[PBEsol] orthorhombic PtCu₃ (Pmmm, orthorhombic), (110)-oriented surface, 6.5 Å film: work function Φ = 5.05 eV
[HSEsol] B1 ZnO, (001)-oriented surface, 4.3 Å film: computed bandgap = 2.37 eV [expt.: bulk ZnO (wurtzite, P63mc): band gap 3.37 eV]
[PBE] tetragonal KLi₂PS₄ (I-42m, tetragonal), neutral S_P defect, 32-atom cell: total spin magnetic moment of the cell = 0.994 μB, largest on-site spin moment = 0.106 μB
[PBE] Ba3N (P63/mcm), Ca substituting for Ba, 5.56% Ca: length of lattice vector a = 7.639 angstrom, cell length c = 7.009 angstrom, ⟨dNN⟩ (dopant site, 2-fold coordination) = 2.416 angstrom, relative change in volume per atom = -1.926 %